diamond cubic Si (space group Fd-3m), Al on Si's site next to Au on Si's site, charge +1, spin 1/2, about Cs symmetry, nucleus: Au with 3 Si at 2.42 to 2.45 Å and 1 Al at 2.56 Å, part of the defect, 2.42 Å from the atom with the most spin; HSE06 (remark: transition-metal guests' couplings missed their lab check); principal component of the ¹⁹⁷Au HFC tensor with the smallest absolute value: -10.4 MHz; intermediate-magnitude principal value of the ¹⁹⁷Au hyperfine tensor: -55.6 MHz; principal component of the ¹⁹⁷Au HFC tensor with the largest absolute value: -63.0 MHz; core-polarization part of the isotropic ¹⁹⁷Au hyperfine coupling: -1.53 MHz